Calculated properties

Compound; Symmetry; Functional; Result
ordered GaAs0.75P0.25; #215; WC; "Hill-averaged shear modulus G_H 43.97 GPa; aggregate Young's modulus Y (VRH) 109.2 GPa; elastic stiffness constant C11 111.8 GPa; elastic stiffness constant C12 49.91 GPa; elastic stiffness constant C44 55.62 GPa"
Mn2PdPtNi4; #25; PET-OMat-S (machine-learned potential); "Hill-averaged shear modulus G_H 81.00 GPa; aggregate Young's modulus Y (VRH) 207.8 GPa; Poisson's ratio from the Hill-averaged bulk and shear moduli 0.282; isotropic aggregate V_P 5.008 km/s; transverse wave speed c_T in a polycrystalline solid 2.757 km/s; θ_D^el 393.3 K"